{"formula": "monoclinic K₆Si₂O₇", "sg": "No. 14", "xc": "r2SCAN", "lattice constant a [Å]": 6.442, "lattice constant b [Å]": 8.878, "lattice constant c [Å]": 10.87, "density [g/cm³]": 2.624, "mean distance to the nearest neighbour [Å]": 2.059, "β of the conventional cell [°]": 124.9}
{"formula": "monoclinic LiAgSe", "sg": "No. 4", "case": "+0.5% biaxial strain in the (001) plane", "xc": "PBEsol", "lattice constant a [Å]": 4.126, "lattice constant b [Å]": 7.905, "lattice constant c [Å]": 6.716, "density [g/cm³]": 5.878, "mean distance to the nearest neighbour [Å]": 2.636, "shortest distance from Li to its first shell of neighbours [Å]": 2.601}